First-principles data

r2SCAN+rVV10 run on wurtzite-phase Zn0.67Mg0.33O(0001) layer between two platinum (111) contacts held at the same potential, monodomain ferroelectric 8 cation layers thick, fcc Pt strained to be commensurate with it, less abundant cation ordered into zigzag chains, sharp interfaces (remark: the same calculation in HSE06 missed its lab check) finished: Schottky barrier for electrons ΦBn (P away from the contact) = 0.46 eV, conduction-band offset from the electrode Fermi level (P toward the interface) = 1.04 eV, hole SBH at the interface on the tail side of the polarization vector = 1.68 eV, p-type Schottky barrier with polarisation pointing towards the interface = 1.09 eV